Formula	Case	Method	Remark	Transition level above valence band of amorphous La2O3 (+2/+1) [eV]
a-La2O3/a-HfO2 interface with a nearby oxygen vacancy	4.9 Å into the amorphous La2O3 from interface 1, at a site bonded to 4 La	TASK	one site in one model; the defect moves or rebonds away from this site; not converged with the cell's size; a lower structure may be missing; the same calculation in HSE06 missed its lab check	3.41